Calculated properties

HSE06 predicts that NaLiTaNbO6 (R3, No. 146) has a calculated band gap of 4.4 eV. GGA-PBE gives the (110) surface of zinc-blende SnC (F-43m) (5.3 Å film, hydrogen-capped) an electron affinity χ of 2.2 eV. GGA-PBEsol gives the neutral Ti vacancy (V_Ti) in TiSiC2 (R3m, No. 160) (28-atom cell) a highest spin magnetic moment among all atomic sites of 0.651 Bohr magnetons. r2SCAN+SOC gives rock-salt zirconium nitride (Fm-3m, No. 225) a mean density of states in a window of roughly ±0.2 eV centred on E_F of 0.324 states/eV per atom and an average Fermi velocity of 10.39 10⁵ m/s. GGA-PBEsol predicts that a neutral Si-on-Mg antisite defect (Si_Mg) (site 2 of 2) in Mg2SnSiN4 (I-4, No. 82) (40-atom cell, from the pure elements) has a defect formation energy of 2.2 eV. GGA-PBE gives ScInSi2O7 (C2, No. 5) an isotropic aggregate V_S of 4.016 km/s and a Debye temperature derived from elastic moduli of 582.0 K. GGA-PBEsol gives Mg2MnB6 (C2/m) a V/N of 9 Å3/atom. rSCAN predicts that an atomically thin sheet of yttrium monochloride (YCl) has a mean density of states in a window of roughly ±0.4 eV centred on E_F of 1.119 states/eV per atom. GGA-PBE predicts that Ge substituting for Al (Ge_Al) in CdInAlO4 (R3m, No. 160) (1 in 4) has an energy of substitution of 3.8 eV. PBE+D3(BJ) gives WMo2ReS8 (Imm2, No. 44) a mean density of states in a window of roughly ±0.4 eV centred on E_F of 0.236 states/eV per atom. GGA-PBE gives SrCaPt2Cd(010) (Imm2, No. 44) (5.8 Å film) a mean density of states in a window of roughly ±0.2 eV centred on E_F of 0.351 states/eV per atom. r²SCAN predicts that ordered Mg0.75Zn0.25O (Pm-3m, No. 221) has a calculated band gap of 3.0 eV. GGA-PBE predicts that ordered In0.5Al0.5Sb (P-4m2, No. 115) has a bulk modulus K of 44 GPa. MACE-MPA-0 (machine-learned potential) gives the (11-20) face of zinc tin nitride (ZnSnN2) (R3m, No. 160) (8.5 Å film) a surface energy σ of 1.1 J/m². r2SCAN+D3(BJ) gives O substituting for P (O_P) (site 2 of 4) in B2Al3P4As (R3m, No. 160) (1 in 16) (remark: doubtful) an energy of substitution of -2.4 eV. LDA gives ordered Mg0.5Cd0.5S (P3m1, No. 156) a calculated direct gap E_g,dir of 1.871 eV.